When C₂HfSi(112̄0) surface (P3m1) (5.0 Å thick layer) is calculated with PW91, the conduction band minimum below the vacuum level is 3.21 eV.

When Ga substituting for Cd in Cd4Se3S (P-43m) (1 in 16) is calculated with DFT-r2SCAN, the calculated max. energy gap near E_F is 1.017 eV and the calculated HOMO-LUMO gap is 0.000 eV.

When the (100) surface of Nb2AsP (Pmm2) (5.1 Å film) is calculated with optB88-vdW (remark: doubtful: it includes the strain energy of another functional's geometry), the surface energy per unit area is 2.44 J/m².

When a (001) slab of calcium oxide (ca. 14 Å thick, outermost calcium exchanged for magnesium) is calculated with DFT-HSE06, the calculated band gap E_g is 4.37 eV.